DFT results

formula	symmetry	method	remark	net spin moment [μB/atom]
AcRhGe3	I4mm	DFT-r2SCAN	-	0.00
LiNbO3-type magnesium metagermanate	-	DFT-r2SCAN	-	0.00
TlHo3(AsO4)4	P-4m2	r2SCAN+rVV10	4f moments left out	0.00
LuAlO3 (LuAP)	Ia-3	DFT-r2SCAN	-	0.00
Ni4GeP	Pnma	DFT-r2SCAN	-	0.00
Zr2AsTe2	R-3m	DFT-r2SCAN	-	0.00
Fe5Ni4	I4/mmm	DFT-r2SCAN	-	1.89
NaCu3Pt4O12	Im-3	DFT-r2SCAN	the magnetic order is undecided	0.00
Li8Hf7N12	C2/m	DFT-r2SCAN	-	0.00
Pd4SbTe6I	P3m1	r2SCAN+rVV10	-	0.00
CsSc3ReRuSn	I4/mmm	DFT-r2SCAN	-	0.00
Ca5Mg4V6O24	I4122	r2SCAN+U+rVV10	-	0.00
Zr4Ni7Si8	P-42m	DFT-PBEsol	-	0.00
Ag3(SO4)4	P-1	DFT-r2SCAN	-	0.00
ScTa40Sb8Se8	P4/mmm	DFT-r2SCAN	-	0.00
BaZnS2	Pnma	DFT-r2SCAN	-	0.00
ordered MoSe0.5S1.5	P63/mmc	r2SCAN+rVV10	-	0.00
CsSc4FeIrTe2	P4/mmm	DFT-r2SCAN	-	0.10
Na2LaNdTe4	Cm	DFT-r2SCAN	4f moments left out	0.00
Th2TaVN6	P21/c	DFT-r2SCAN	-	0.00
Sc2HfZr6N9	P-31m	DFT-r2SCAN	-	0.00
Zn2Ta3O5N3	Cmc21	DFT-PBEsol	-	0.00
AuAlF8	Pccn	r2SCAN+rVV10	-	0.00
BiGaO3	P4mm	r2SCAN+D4	-	0.00